{"formula": "MgCd2Zn2Se5", "sg": "I-4m2", "case": "at the lattice parameters of MgHg2Zn2Se5", "xc": "PBEsol", "remark": "without LO-TO splitting", "highest optical phonon frequency at Γ [cm^-1]": 312}
{"formula": "CuZr2Sb3", "sg": "P-4m2", "xc": "PBEsol", "remark": "without LO-TO splitting", "highest optical phonon frequency at Γ [cm^-1]": 210}
{"formula": "Rb3TlIn4Se4", "sg": "Cm", "xc": "PBEsol", "maximum phonon frequency at Γ (simulation cell) [cm^-1]": 181.3}
{"formula": "BeS (beryllium monosulfide)", "sg": "P-3m1", "xc": "HSE06+D3", "unit-cell parameter a [Å]": 3.443, "c [Å]": 6.148, "density ρ [g/cc]": 2.161, "mean nearest-neighbour distance [Å]": 2.076, "shortest Be–X distance (X in the first shell) [Å]": 2.076, "longest Be–neighbour distance in the first coordination sphere [Å]": 2.181, "experimental value": "BeS (cubic, F-43m): density 2.36 g/cm³ (298 K)"}